Crystal; Space group; Theory; Calculated band gap [eV]
Hf2ZrS3Se3; P3m1; SG4; 0.20
Mg2Cd3ZnTe6; P-4m2; r2SCAN; 1.75
Pb3ZnSTe3; Amm2; HSE03; 1.05
YAgOSe; R-3m; evGW0@r²SCAN; 1.67